Within PET-OMat-S (machine-learned potential), ZrTa2C3 [P-3m1] is found to have a cell volume per atom of 11.8 A^3/atom.